First-principles data

According to MN12-SX, NaAlTe$_2$ in I$\bar{4}$2d, No. 122 (on the lattice of AgAlTe2) has a theoretical band gap of 3.25 eV.

At the PBEsol+DMFT level, IrMo$_7$ in Fm$\bar{3}$m, No. 225 shows a theoretical band gap of 0.00 eV.

According to HSE03, Ni$_2$FeCo in I$\bar{4}$m2, No. 119 has a theoretical band gap of 0.00 eV.

At the HSE06 hybrid DFT level, Au$_3$Bi$_3$Te$_5$Se in Cm, No. 8 (on the lattice of In3Bi3Te5Se) shows a theoretical band gap of 1.09 eV.